DFT results

Compound  Symmetry  Case  Functional  Result
orthorhombic K2LiBi  Cmcm  -  WC  electron effective mass 0.09 m_e
orthorhombic Mo3Ru3AgAl  Pmm2  -  TM  atomic volume 15 Å3/atom
orthorhombic In2SnS  Fdd2  -  r²SCAN  atomic volume 31 Å3/atom
tetragonal Sn3Cd3Se5Te  P4mm  -  HSE06  theoretical band gap 0.0 eV
Ba2AgAu4Sb3  P-4m2  +0.75% uniaxial strain along [110]  r²SCAN  lattice constant a 4.862 Å; c-axis lattice parameter 11.02 Å; mass per unit volume 9.792 g/cc; ⟨dNN⟩ 2.932 Å; shortest Ag–neighbor distance in the first coordination shell 2.789 Å; maximum first-shell bond length around silver 2.789 Å
CoC6N6H3  P-31m  -  revTPSS  theoretical band gap 4.3 eV
rhombohedral KAgC2N2  R-3m  -  GGA-PBEsol  electron effective mass 0.82 m_e
cubic Li3BiO4  I-43m  cell parameters taken from Li3NbO4  GGA-PBEsol  K0 133 GPa
trigonal NaInHfF6  P312  under biaxial strain of +3% in the (10-10) plane  GLLB-SC  theoretical Eg^dir 7.838 eV
monoclinic CuHg2InS4  Cm  under biaxial strain of -3.6% in the (100) plane  PET-OMat-S+D3(BJ) (machine-learned potential)  atomic volume 22 Å3/atom
orthorhombic Ca3PSb  Pmmn  -  HSE06  theoretical Eg^dir 1.321 eV; optical transition energy (median) 3.989 eV
tetragonal AgHBr2  I4/mcm  -  GGA-PBEsol  lowest zone-center optical phonon frequency (negative if imaginary) -35.48 cm⁻¹; mean electronic dielectric constant ε∞ 5.665; directionally averaged long-wavelength refractive index 2.380